Task: estimate the r²SCAN result for Nb on Zr's site next to interstitial H in monoclinic ZrO2 in P21/c (charge +1, C1 symmetry).
Answer: bond length H-O (at the defect) 0.979 Å, distance H···O (to the nearest acceptor that the defect's H faces) 1.948 Å and net spin moment 1 μB

Task: estimate the r²SCAN result for the H–O complex (H_i–O_i) in cubic Y2O3 in Ia-3, No. 206 (C1 geometry, q = +1) (remark: the structure may be metastable in r2SCAN).
Answer: bond length H-O (at the defect) 0.987 Å, distance H···O (to the nearest acceptor that the defect's H faces) 1.91 Å, bond length O-O (at the defect) 1.478 Å and net spin moment 0 μB

Q: What does HSE06 at r²SCAN's lattice give for the vacancy–H complex (V_La–H_i) in rhombohedral LaAlO3 (C2 geometry, q = -2)?
A: The bond length H-O (at the defect) is 0.966 Å.